Computed values

r²SCAN ΔSCF on r²SCAN+rVV10 geometries gives an F atom (in F3S, which has no bond to the surface; bonded to S; one of 3 alike) of reacted SF6 (split into F3S (with no bond to the surface) and 3 × F (on Ru)) on Ru(0001) with a quarter monolayer of atomic oxygen adsorbed at hcp hollows in a (2×2) arrangement (coverage 0.99 per nm²) (remark: not checked against measurements; other products may be lower) an initial-state part of BE(F 1s) + Φ(adsorbate-free surface) − BE(1s of S-bonded F in SF6 gas) of 0.18 eV.
r²SCAN ΔSCF on r²SCAN+rVV10 geometries predicts that an F atom (bonded to Mo; F-Mo 1.86 Å) of intact adsorbed MoF6 on bare Cu(111) (coverage 1.14 per nm²) (remark: not checked against measurements) has an initial-state part of BE(F 1s) + Φ(adsorbate-free surface) − BE(1s of Mo-bonded F in MoF6 gas) of -2.18 eV.